First-principles data

C₂N₂S₂ in No. 5; rev-vdW-DF2; ρ 1.73 g/cc; energy relative to the most stable decomposition products 545 meV per atom
La₂Bi in No. 139; DFT-r2SCAN; maximum local magnetic moment 0.28 μ_B; spontaneous magnetization 0.11 T; absolute spin polarisation at the Fermi level 14 %; energy of the lowest non-ferromagnetic order relative to the ferromagnetic state 6 meV per magnetic atom
CoMn2OsO6 in P21/c; r2SCAN+U; E_f -1.55 eV atom⁻¹
Sn(SeO₃)₂ in No. 205; DFT-r2SCAN; magnetic moment 0.00 μ_B/atom
YMgAl in No. 216; DFT-r2SCAN; E_f -0.14 eV atom⁻¹
Sr2GaGeN in P21/m; DFT-r2SCAN; magnetic moment 0.00 μ_B/atom
MnOF in No. 92; DFT-PBE; maximum local magnetic moment 3.08 μ_B; spontaneous magnetization 0.00 T; energy of the lowest non-ferromagnetic order relative to the ferromagnetic state -31 meV per magnetic atom
K3AsTe4 in Pnma; r2SCAN+rVV10; relative mass taken up as O₂ in the first step 1.5 %